We ran r²SCAN+rVV10 on a free-standing (001) film of 6 cation layers cut from polar orthorhombic (Pca21) HfO2 (polar axis c, with 1 H2O taken up on each face per 26 Å² cell, faces named by its polarization as cut) (remark: not checked against measurements; the film left that phase as it relaxed, and what it became depends on the search) and found that its mean bond length of O bound to 2 cations (at the polarization's positive face) is 1.96 Å, its mean Bader charge of O bound to 2 cations (at the polarization's positive face) is -1.22 e, its mean bond length of O bound to 4 cations (at the polarization's positive face) is 2.19 Å, its mean Bader charge of O bound to 4 cations (at the polarization's positive face) is -1.36 e, its mean bond length of OH bound to 1 cation (at the polarization's positive face) is 2.03 Å and its mean Bader charge of OH bound to 1 cation (at the polarization's positive face) is -0.66 e.
We ran r²SCAN+rVV10 on a freestanding (010)-oriented antipolar Pbca ZrO₂ thin film with a thickness of 6 cation layers (indexed using lattice constants 10.1 × 5.3 × 5.1 Å, uncoated, variable-cell relaxation in plane, as-cut area basis) (remark: not checked against measurements) and found that its mean bond length of O bound to 2 cations (at the surface) is 1.97 Å, its mean Bader charge of O bound to 2 cations (at the surface) is -1.22 e, its mean bond length of O bound to 3 cations (at the surface) is 2.11 Å, its mean Bader charge of O bound to 3 cations (at the surface) is -1.34 e, its mean bond length of O bound to 4 cations (at the surface) is 2.28 Å and its mean Bader charge of O bound to 4 cations (at the surface) is -1.39 e.